## GdCoTeO6 (space group #163)
r2SCAN+U results
volume per atom: 12.1 Å^3/atom

## MnGaF5 (space group #71)
r2SCAN+U results
volume per atom: 13.1 Å^3/atom

## CrS6F2 (space group #12)
r2SCAN+rVV10 results
volume per atom: 18.5 Å^3/atom

## MgInSn4 (space group #12)
r²SCAN results
volume per atom: 26.5 Å^3/atom

## NiZrTe2 (space group #64)
r2SCAN+rVV10 results
volume per atom: 24.7 Å^3/atom

## HfTiSnC (space group #187)
r²SCAN results
volume per atom: 16.1 Å^3/atom

## Ti2Co2Pd (space group #127)
r²SCAN results
volume per atom: 13.6 Å^3/atom

## La2Pd3AgSb4 (space group #115)
r²SCAN results
volume per atom: 23.4 Å^3/atom

## Tl2CdRuO6 (space group #146)
r²SCAN results
volume per atom: 13.1 Å^3/atom

## La4NiBi2 (space group #139)
r2SCAN+rVV10 results
volume per atom: 32.6 Å^3/atom

## C7H7CuINO (space group P212121)
r2SCAN+rVV10 results
volume per atom: 11.6 Å^3/atom

## ordered Hf1.5Zr0.5Si (space group #42)
r²SCAN results
volume per atom: 18.8 Å^3/atom